First-principles data

With effective-mass theory with HSE06 parameters and dopant level, in ionisation statistics, we obtain for silicon strained by +0.08% and containing 5.7×10¹⁴ arsenic atoms per cm³ a freeze-out temperature of 58.7 K.